| Crystal | Symmetry | Method | Formation energy [eV per atom] |
|---|---|---|---|
| CaY3S4 | Pmmm, No. 47 | DFT-r2SCAN | -2.3 |
| CaLaPd | P21/c, No. 14 | DFT-r2SCAN | -0.5 |